DFT results

According to harmonic transition-state theory on r2SCAN+rVV10//rev-vdW-DF2, the breakup of surface-bound HCOOH into adsorbed HCO and OH fragments on the (110) face of molybdenum already carrying 2.9 (CH₃)₃CN per square nanometer (lateral cell area: 1.75 nm²) (remark: the same calculation in rev-vdW-DF2 missed its lab check on clean surfaces' barriers) has a log10 of the forward rate constant in s⁻¹ (200 °C) of 9.7, a log10 of the forward rate constant in s⁻¹ (300 °C) of 10.3, a log10 of the forward rate constant in s⁻¹ (400 °C) of 10.8 and a log10 of the backward rate constant in s⁻¹ (300 °C, per site at unit coverages) of -3.5. According to harmonic transition-state theory on rev-vdW-DF2, the reaction of Rh(CH₂CHCH₂)* with H* forming Rh* and CH₃CHCH₂* on Rh(100) (remark: this method missed its lab check on barriers; the saddle is only one stage's, and another may be higher; DFT didn't follow the whole path) has a log10 of the forward rate constant in s⁻¹ (200 °C, per site at unit coverages) of 5.4, a log10 of the forward rate constant in s⁻¹ (300 °C, per site at unit coverages) of 6.7, a log10 of the forward rate constant in s⁻¹ (400 °C, per site at unit coverages) of 7.7 and a log10 of the backward rate constant in s⁻¹ (300 °C, per site at unit coverages) of 10.3.